Simulation summary

- kagome metal CsTi3Bi5: r2SCAN+rVV10 mass per unit volume 8.07 g cm⁻³, E_compound − E_competing phases -46 meV per atom, cohesive energy E_c 3.53 eV per atom, density of states at the Fermi energy 0.51 per eV per atom
- CaAs2O6 in P-31m: DFT (r2SCAN) mass per unit volume 4.59 g cm⁻³, E_compound − E_competing phases -73 meV per atom, cohesive energy E_c 4.70 eV per atom
- TaMo in Imma: DFT (r2SCAN) mass per unit volume 13.77 g cm⁻³, E_compound − E_competing phases 8 meV per atom, cohesive energy E_c 6.98 eV per atom, density of states at the Fermi energy 0.55 per eV per atom
- hafnium carbodiimide in Pn-3m: DFT (r2SCAN) mass per unit volume 2.09 g cm⁻³, E_compound − E_competing phases 196 meV per atom, cohesive energy E_c 6.28 eV per atom
- Au4Sn in R-3m: r2SCAN+rVV10 mass per unit volume 14.99 g cm⁻³, cohesive energy E_c 3.69 eV per atom, density of states at the Fermi energy 0.34 per eV per atom
- Ba3CaCe3ThAs8 in R-3m: r2SCAN+rVV10 mass per unit volume 5.92 g cm⁻³, E_compound − E_competing phases 42 meV per atom, cohesive energy E_c 4.79 eV per atom
- Ca3ZnAl2Si3 in P-62m: DFT (r2SCAN) mass per unit volume 2.71 g cm⁻³, E_compound − E_competing phases -10 meV per atom, cohesive energy E_c 3.70 eV per atom, density of states at the Fermi energy 0.30 per eV per atom
- YCu3 in Pmmn, ISPIN = 1: DFT (r2SCAN) mass per unit volume 7.03 g cm⁻³, cohesive energy E_c 4.12 eV per atom, density of states at the Fermi energy 0.61 per eV per atom
- MgAgGa in Pnma: DFT (r2SCAN) mass per unit volume 6.23 g cm⁻³, E_compound − E_competing phases 19 meV per atom, cohesive energy E_c 2.61 eV per atom, density of states at the Fermi energy 0.23 per eV per atom
- BaPdF4 in P42/mmc: r2SCAN+rVV10 mass per unit volume 4.46 g cm⁻³, E_compound − E_competing phases 64 meV per atom, cohesive energy E_c 4.45 eV per atom [experimental value: BaPdF4 (KBrF4 type, I4/mcm): density 5.17 g/cm³ (pycnometry)]
- SrMgIr2O6 in P-31m: DFT (r2SCAN) mass per unit volume 7.16 g cm⁻³, E_compound − E_competing phases 130 meV per atom, cohesive energy E_c 5.15 eV per atom
- Ru7IrO16 in Immm: DFT (r2SCAN) mass per unit volume 7.62 g cm⁻³, E_compound − E_competing phases 0 meV per atom, cohesive energy E_c 5.19 eV per atom, density of states at the Fermi energy 0.35 per eV per atom
- aluminum orthovanadate in P-1: r2SCAN+U mass per unit volume 3.33 g cm⁻³, E_compound − E_competing phases -32 meV per atom
- gallium antimonate in Cmmm: DFT (r2SCAN) mass per unit volume 6.56 g cm⁻³, cohesive energy E_c 4.59 eV per atom [experimental value: GaSbO4 (tetragonal, P42/mnm): density 6.57 g/cm³]
- Bi2O2(TeO3) in Cmce: r2SCAN+rVV10 mass per unit volume 8.06 g cm⁻³, E_compound − E_competing phases 14 meV per atom, cohesive energy E_c 4.04 eV per atom [experimental value: Bi2O2(TeO3) (smirnite, Aem2): density 7.78 g/cm³ (specific gravity)]
- Cs2NaNi2PtRhTe6 in C2/m: r2SCAN+rVV10 mass per unit volume 6.44 g cm⁻³, cohesive energy E_c 3.67 eV per atom
- InBi3 in P-3m1: r2SCAN+rVV10 mass per unit volume 8.86 g cm⁻³, E_compound − E_competing phases 93 meV per atom, cohesive energy E_c 2.50 eV per atom, density of states at the Fermi energy 0.50 per eV per atom
- Li3Ru4O8 in R3m: DFT (r2SCAN) mass per unit volume 6.26 g cm⁻³, cohesive energy E_c 4.85 eV per atom, density of states at the Fermi energy 0.228 per eV per atom
- CuInSeS in Pmm2: DFT (r2SCAN) mass per unit volume 5.26 g cm⁻³, E_compound − E_competing phases 7 meV per atom, cohesive energy E_c 3.54 eV per atom
- AuSi2P3 in Imm2: HSEsol mass per unit volume 5.12 g cm⁻³, E_compound − E_competing phases 23 meV per atom
- ScZrSe2 in P-6m2: DFT (PBEsol) mass per unit volume 6.22 g cm⁻³, E_compound − E_competing phases 51 meV per atom, density of states at the Fermi energy 0.50 per eV per atom
- Zn2Ga2Te3 in I41/amd: r2SCAN+rVV10 mass per unit volume 5.52 g cm⁻³, E_compound − E_competing phases 25 meV per atom, cohesive energy E_c 2.82 eV per atom
- K2TeSe2 in Cmc21: r2SCAN+rVV10 mass per unit volume 3.86 g cm⁻³, E_compound − E_competing phases -47 meV per atom, cohesive energy E_c 2.93 eV per atom
- MgTi10WO24 in Immm: hybrid DFT (HSE06) mass per unit volume 4.74 g cm⁻³, E_compound − E_competing phases 41 meV per atom